Computed values

With transition-state theory with Eckart tunneling on PBE0-D3(BJ)//ωB97X-D3(BJ), we obtain for the metathesis reaction MoOCl₄ + Al(C₂H₅)₃ → MoO(C₂H₅)Cl₃ + Al(C₂H₅)₂Cl in the gas phase (remark: not checked against measurements; overstated, as the saddle lies below the reactants) a log₁₀[k∞(100 °C)/(cm³ molec⁻¹ s⁻¹)] of -11.6, a log₁₀[k∞(200 °C)/(cm³ molec⁻¹ s⁻¹)] of -12.6, a log₁₀[k∞(300 °C)/(cm³ molec⁻¹ s⁻¹)] of -13.2 and a log₁₀[k∞(400 °C)/(cm³ molec⁻¹ s⁻¹)] of -13.5.

Calculations on a free-standing (112) slab of tetragonal (P42/nmc) ZrO₂ with 8 cation layers (indexed on a 3.6 × 3.6 × 5.2 Å cell, with 1 × (O replaced by 2 F) on each face per 37 Å² cell) with HSE06 on r2SCAN+rVV10 geometries (remark: not checked against measurements; it may have no barrier to the lower form; only metastable; the k-mesh can miss a band edge) yield an ionisation energy (mean of both faces) of 9.23 eV, an E_vac − E_CBM averaged over both faces of 3.67 eV and a computed E_gap (counting any surface states) of 5.56 eV.